Simulation summary

Q: What does r²SCAN+D3(BJ) give for HfZrSe4 in P2/m?
A: The ρ is 6.242 g/cm^3, the average nearest-neighbor distance ⟨d_NN⟩ is 2.668 Å, the mean bond length at the Zr site for 6-fold coordination is 2.688 Å and the mean bond length at the Hf site for 6-fold coordination is 2.665 Å.

Q: What does LDA give for the (001) surface plane of scheelite-type ZnSrF4 (11.6-Å-thick slab) (remark: doubtful: it includes the strain energy of another functional's geometry)?
A: The surface energy per unit area is 0.72 J/m2.